{"compound": "low-density amorphous InGaZnO4 (5.24 g/cm³)", "system": "O atom (neighbours Ga at 1.84 Å (which has 4 O), Ga at 1.85 Å (4 O), In at 2.16 Å (5 O); 2.94 Å from the defect) at an O vacancy (charge 0; the missing O was bonded to 2 Ga and 1 Zn; nearest metals Zn at 1.4 Å, Ga at 1.7 Å, Ga at 2.8 Å, Ga at 3.6 Å and In at 3.7 Å), broadening width 1 eV, energies corrected to reproduce the experimental peak in ZnO", "method": "r2SCAN with a full core hole", "remark": "not checked against measurements; a learned potential made the glass", "σ_peak (O K-edge absorption, 1st of 2 peaks) [Mb]": 1.01, "peak absorption cross section at the oxygen K edge (2nd peak out of 2) [Mb]": 0.96}
{"compound": "amorphous mixed oxide of indium, gallium and zinc in the atomic proportions 1:1:4", "system": "O atom (neighbours Zn at 1.94 Å (which has 4 O), Zn at 1.96 Å (4 O), Zn at 1.97 Å (4 O), Zn at 2.05 Å (5 O)), sample 4, generated by quenching, no defect introduced, smeared by 1 eV, energy axis anchored to the peak position measured for ZnO", "method": "LAK with a full core hole on r2SCAN geometries", "remark": "not checked against measurements; a learned potential made the glass", "σ_peak (O K-edge absorption, 1st of 3 peaks) [Mb]": 0.92, "peak absorption cross section at the oxygen K edge (2nd peak out of 3) [Mb]": 0.82, "σ_abs at the 3rd of 3 O K-edge peaks [Mb]": 0.48}
{"compound": "amorphous mixed oxide of indium, gallium and zinc in the atomic proportions 1:3:2", "system": "O atom (neighbours Ga at 1.88 Å (which has 5 O), Zn at 1.91 Å (4 O), Ga at 2.00 Å (5 O), In at 2.19 Å (6 O)), sample 3, generated by quenching, no defect introduced, smeared by 1 eV, energy axis anchored to the peak position measured for ZnO", "method": "r2SCAN with half a core hole", "remark": "not checked against measurements; a learned potential made the glass", "σ_peak (O K-edge absorption, 1st of 3 peaks) [Mb]": 1.10, "peak absorption cross section at the oxygen K edge (2nd peak out of 3) [Mb]": 1.14, "σ_abs at the 3rd of 3 O K-edge peaks [Mb]": 1.12}
{"compound": "amorphous In-Ga-O with In:Ga = 1:1", "system": "mean spectrum of 8 random O atoms, sample 4, generated by quenching, no defect introduced, smeared by 1 eV, energy axis anchored to the peak position measured for ZnO", "method": "r2SCAN with half a core hole", "remark": "not checked against measurements; a learned potential made the glass", "σ_peak (O K-edge absorption, 1st of 2 peaks) [Mb]": 0.83, "peak absorption cross section at the oxygen K edge (2nd peak out of 2) [Mb]": 1.00}
{"compound": "amorphous In2O3", "system": "O atom (neighbours In at 2.07 Å (which has 6 O), In at 2.24 Å (6 O), In at 2.25 Å (6 O), In at 2.28 Å (6 O)), defect-free, quenched sample 4, 1 eV broadening, energy scale calibrated to ZnO's measured peak", "method": "LAK with a full core hole on r2SCAN geometries", "remark": "not checked against measurements; a learned potential made the glass", "σ_peak (O K-edge absorption, 1st of 3 peaks) [Mb]": 1.16, "peak absorption cross section at the oxygen K edge (2nd peak out of 3) [Mb]": 0.73, "σ_abs at the 3rd of 3 O K-edge peaks [Mb]": 0.38}
{"compound": "amorphous mixed oxide of indium, gallium and zinc in the atomic proportions 10:1:1", "system": "O atom (neighbours In at 2.11 Å (which has 5 O), In at 2.15 Å (5 O), In at 2.18 Å (6 O), In at 2.35 Å (6 O)), sample 4, generated by quenching, no defect introduced, smeared by 1 eV, energy axis anchored to the peak position measured for ZnO", "method": "r2SCAN with half a core hole", "remark": "not checked against measurements; a learned potential made the glass", "σ_peak (O K-edge absorption, 1st of 2 peaks) [Mb]": 0.94, "peak absorption cross section at the oxygen K edge (2nd peak out of 2) [Mb]": 1.01}
{"compound": "amorphous mixed oxide of indium, gallium and zinc in the atomic proportions 1:1:2", "system": "O atom (neighbours Ga at 1.80 Å (which has 4 O), Zn at 1.91 Å (4 O), Zn at 1.95 Å (4 O)), sample 2, generated by quenching, no defect introduced, smeared by 1 eV, energy axis anchored to the peak position measured for ZnO", "method": "LAK with a full core hole on r2SCAN geometries", "remark": "not checked against measurements; a learned potential made the glass", "O K-edge XAS cross section at the maximum of the sole peak [Mb]": 0.92}
{"compound": "amorphous Ga2O3", "system": "O atom (neighbours Ga at 1.83 Å (which has 4 O), Ga at 1.93 Å (4 O), Ga at 2.02 Å (5 O); 2.38 Å from the defect) at an O vacancy (charge 0; the missing O was bonded to 4 Ga; nearest metals Ga at 1.4 Å, Ga at 2.0 Å, Ga at 2.1 Å, Ga at 2.2 Å and Ga at 3.4 Å), 1 eV broadening, energy scale calibrated to ZnO's measured peak", "method": "r2SCAN with a full core hole", "remark": "not checked against measurements; a learned potential made the glass", "σ_peak (O K-edge absorption, 1st of 2 peaks) [Mb]": 1.22, "peak absorption cross section at the oxygen K edge (2nd peak out of 2) [Mb]": 0.78}
{"compound": "amorphous In-Ga-O with In:Ga = 3:1", "system": "O atom (neighbours In at 2.06 Å (which has 4 O), In at 2.09 Å (6 O), Ga at 2.18 Å (5 O), In at 2.22 Å (5 O)), sample 2, generated by quenching, no defect introduced, smeared by 1 eV, energy axis anchored to the peak position measured for ZnO", "method": "r2SCAN with a full core hole", "remark": "not checked against measurements; a learned potential made the glass", "σ_peak (O K-edge absorption, 1st of 3 peaks) [Mb]": 0.98, "peak absorption cross section at the oxygen K edge (2nd peak out of 3) [Mb]": 0.77, "σ_abs at the 3rd of 3 O K-edge peaks [Mb]": 0.63}
{"compound": "amorphous mixed oxide of indium, gallium and zinc in the atomic proportions 1:3:6", "system": "O atom (neighbours Ga at 1.89 Å (which has 5 O), Zn at 1.98 Å (4 O), In at 2.11 Å (6 O), Zn at 2.48 Å (6 O)), sample 4, generated by quenching, no defect introduced, smeared by 1 eV, energy axis anchored to the peak position measured for ZnO", "method": "LAK with a full core hole on r2SCAN geometries", "remark": "not checked against measurements; a learned potential made the glass", "σ_peak (O K-edge absorption, 1st of 3 peaks) [Mb]": 1.18, "peak absorption cross section at the oxygen K edge (2nd peak out of 3) [Mb]": 0.94, "σ_abs at the 3rd of 3 O K-edge peaks [Mb]": 0.52}
{"compound": "amorphous In-Ga-Zn oxide (In:Ga:Zn = 2:1:2)", "system": "O atom (of a hydroxyl; neighbours Zn at 2.09 Å (which has 4 O), In at 2.19 Å (6 O), In at 2.20 Å (6 O); H at 0.998 Å; 1.0 Å from the defect) at interstitial H (charge +1; as a hydroxyl; nearest metals In at 2.6 Å, Zn at 2.7 Å, In at 2.7 Å, In at 2.7 Å and In at 2.8 Å), 1 eV broadening, energy scale calibrated to ZnO's measured peak", "method": "LAK with a full core hole on r2SCAN geometries", "remark": "not checked against measurements; a learned potential made the glass", "σ_peak (O K-edge absorption, 1st of 2 peaks) [Mb]": 0.65, "peak absorption cross section at the oxygen K edge (2nd peak out of 2) [Mb]": 1.52}
{"compound": "amorphous mixed oxide of indium, gallium and zinc in the atomic proportions 3:1:1", "system": "O atom (neighbours Ga at 1.81 Å (which has 4 O), In at 2.07 Å (5 O), In at 2.14 Å (6 O)), sample 2, generated by quenching, no defect introduced, smeared by 1 eV, energy axis anchored to the peak position measured for ZnO", "method": "LAK with a full core hole on r2SCAN geometries", "remark": "not checked against measurements; a learned potential made the glass", "σ_peak (O K-edge absorption, 1st of 2 peaks) [Mb]": 1.06, "peak absorption cross section at the oxygen K edge (2nd peak out of 2) [Mb]": 0.78}
{"compound": "amorphous In-Zn-O with In:Zn = 1:1", "system": "O atom (neighbours Zn at 1.91 Å (which has 4 O), Zn at 1.93 Å (3 O), In at 2.19 Å (5 O), In at 2.41 Å (6 O); 3.43 Å from the defect) at an O vacancy (charge +2; the missing O was bonded to 2 In and 1 Zn; nearest metals In at 2.0 Å, In at 2.1 Å, Zn at 2.8 Å, Zn at 3.3 Å and Zn at 3.5 Å), broadening width 1 eV, energies corrected to reproduce the experimental peak in ZnO", "method": "r2SCAN with half a core hole", "remark": "not checked against measurements; a learned potential made the glass", "σ_peak (O K-edge absorption, 1st of 3 peaks) [Mb]": 1.20, "peak absorption cross section at the oxygen K edge (2nd peak out of 3) [Mb]": 0.77, "σ_abs at the 3rd of 3 O K-edge peaks [Mb]": 0.81}
{"compound": "amorphous mixed oxide of indium, gallium and zinc in the atomic proportions 4:2:3", "system": "O atom (neighbours Zn at 1.93 Å (which has 4 O), Zn at 2.02 Å (4 O), In at 2.06 Å (5 O)), sample 1, generated by quenching, no defect introduced, smeared by 1 eV, energy axis anchored to the peak position measured for ZnO", "method": "r2SCAN with half a core hole", "remark": "not checked against measurements; a learned potential made the glass", "σ_peak (O K-edge absorption, 1st of 3 peaks) [Mb]": 1.01, "peak absorption cross section at the oxygen K edge (2nd peak out of 3) [Mb]": 0.67, "σ_abs at the 3rd of 3 O K-edge peaks [Mb]": 0.47}
{"compound": "amorphous In-Ga-Zn oxide (In:Ga:Zn = 3:1:2)", "system": "O atom (neighbours In at 2.08 Å (which has 6 O), In at 2.08 Å (5 O), In at 2.21 Å (6 O)), defect-free, quenched sample 3, rearranged to a lower form, 1 eV broadening, energy scale calibrated to ZnO's measured peak", "method": "r2SCAN with half a core hole", "remark": "not checked against measurements; a learned potential made the glass", "σ_peak (O K-edge absorption, 1st of 4 peaks) [Mb]": 0.91, "peak absorption cross section at the oxygen K edge (2nd peak out of 4) [Mb]": 0.80, "σ_abs at the 3rd of 4 O K-edge peaks [Mb]": 0.78, "O K-edge XAS intensity at the top of peak 4 of 4 (as a cross section) [Mb]": 0.79}